DFT results

[rev-vdW-DF2] AlFI2 on Al/Co-terminated CoAl(110) (remark: an adsorbate has partly split; some starts fell apart, so it may be short-lived): shortest bond from adsorbate Al to surface Co = 2.34 Å, shortest bond from adsorbate Al to surface Al = 2.80 Å, shortest bond from adsorbate I to surface Co = 2.56 Å, shortest bond from adsorbate I to surface Al = 3.07 Å, Al-F bond length within the adsorbate = 1.66 Å, longest Al-I bond length within the adsorbate = 3.13 Å